Calculated properties

crystal; symmetry; system; theory; remark; surface energy γ [J/m^2]
SbSeI(001) surface; Pnma; -; r2SCAN+rVV10; -; 0.27
MgPdSn(110) surface; F-43m; -; DFT-r2SCAN; -; 0.98
NaCl-type CdTe(311) surface; -; -; r2SCAN+rVV10; perhaps lowered by a distortion; 0.40
La2NiMnO6(10-1) surface; P21/c; -; DFT-r2SCAN; -; 1.46
Ti2GeC MAX phase; P63/mmc; (10-11) surface; DFT-r2SCAN; -; 2.09
HoGa31O48; P1; (110) surface; DFT-r2SCAN; -; 1.37
MgAu7(110) surface; Fm-3m; -; r2SCAN+rVV10; -; 1.30
K6PdGe2(10-11) surface; R-3m; -; DFT-r2SCAN; -; 0.24
Mg15CdGa8P8N32(01-1) surface; P1; -; DFT-r2SCAN; -; 1.44
La3Cu4Sn4; Immm; (011) surface; DFT-r2SCAN; -; 0.89
Ba8Ag7SnTe8F8(113) surface; F222; -; r2SCAN+rVV10; -; 0.51
BaHgGeTe4(311) surface; Ama2; -; DFT-r2SCAN; -; 0.28